We ran r2SCAN meta-GGA on a Zn atom (with a share of the trapped electrons; neighbours O at 1.88 Å; H at 1.64 Å; nearest metal In at 2.58 Å; 1.64 Å from the defect) at an O vacancy holding one H (charge -1; as H on metal; the missing O was bonded to 1 Ga and 2 Zn; nearest metals Zn at 1.8 Å, Zn at 2.5 Å, Ga at 2.7 Å, Zn at 3.4 Å and Ga at 3.8 Å) in amorphous InGaZnO4 of low density (5.53 g/cm³) (remark: not checked against measurements; a learned potential made the glass; metals trap two of the electrons, and in HSE06 such forms are almost never as stable as charge +1; without the cell's charged background, about 0.2 eV higher per unit of positive charge; with the core hole its sign may differ) and found that its Zn 1s binding energy shift without final-state effects, relative to the Zn average in the defect-free film is 1.43 eV and its initial-state Zn 1s core-level binding energy shift relative to the same atom in the defect-free structure is 1.36 eV.
We ran r2SCAN meta-GGA on a Zn atom (bonded to 5 O; 3.67 Å from the defect) at an O vacancy holding one H (charge +1; as H on metal; the missing O was bonded to 1 In, 1 Ga and 2 Zn; nearest metals Zn at 1.9 Å, Zn at 2.0 Å, Ga at 2.9 Å, Ga at 3.0 Å and In at 3.7 Å) in amorphous In-Ga-Zn-O (In:Ga:Zn = 4:2:3) (remark: not checked against measurements; a learned potential made the glass; includes a lasting rearrangement of the glass; without the cell's charged background, about 0.2 eV higher per unit of positive charge; with the core hole its sign may differ) and found that its Zn 1s binding energy shift without final-state effects, relative to the Zn average in the defect-free film is -0.01 eV and its initial-state Zn 1s core-level binding energy shift relative to the same atom in the defect-free structure is -0.10 eV.